Task: estimate the r²SCAN result for Ga2O3 (gallium(III) oxide) (space group R-3, no. 148).
Answer: ρ 6.117 g/cm^3, average nearest-neighbor distance 1.918 angstrom, cell length a 5.038 angstrom, length of lattice vector c 13.89 angstrom and mean distance between the gallium site and the 6 closest atoms 2.012 angstrom
As measured, Ga2O3 (corundum, R-3c) has a density of 6.44 g/cm³ (calculated from unit cell).

Q: What does HSE give for WPdNi2Ge2 (space group P4mm, no. 99)?
A: The D(E) averaged from about 0.2 eV below to about 0.2 eV above E_F is 0.438 states/eV per atom, the Hill-averaged shear modulus G_H is 65.08 GPa, the Young's modulus (Voigt–Reuss–Hill average) is 176.6 GPa, the elastic stiffness coefficient c11 is 250.8 GPa, the elastic stiffness coefficient c12 is 184.8 GPa and the elastic stiffness coefficient c13 is 167.2 GPa.

Q: What does r2SCAN+D3(BJ) give for BiSb3STe5 (space group Pm, no. 6) (+2.4% uniaxial strain along [001], other dimensions held)?
A: The energy relative to the unstrained structure is 1.675 meV/atom and the stress along the uniaxial loading direction (positive for tension) is 0.649 GPa.

Task: estimate the GGA-PBEsol result for Zr2Ta2SiGe (space group Cmcm) (remark: doubtful: it relaxed to a cell whose proportions differ from the given one's by over 8%).
Answer: atomic volume 18.0 Å^3/atom

Q: What does r²SCAN give for LiSr2NTe (space group P4/mmm, no. 123)?
A: The ρ is 4.503 g/cm^3, the average nearest-neighbor distance is 2.592 angstrom, the cell length a is 5.282 angstrom, the length of lattice vector c is 4.279 angstrom and the mean distance between the strontium site and the 2 closest atoms is 2.641 angstrom.

Q: What does HSE give for In3AlAs2Sb2 (space group Cmm2, no. 35)?
A: The distance from arsenic to the furthest atom in its first coordination sphere is 2.683 angstrom.

Task: estimate the r²SCAN result for Cd3Zn3S2Te4 (space group P3m1, no. 156) (+3.38% shear strain between [1-100] and [0001]).
Answer: lowest zone-center optical phonon frequency (negative if imaginary) 19.74 1/cm

Task: estimate the WC result for La2AgSi (space group Fm-3m, no. 225).
Answer: D(E) averaged from about 0.2 eV below to about 0.2 eV above E_F 0.978 states/eV per atom and mean Fermi speed 2.461 10⁵ m/s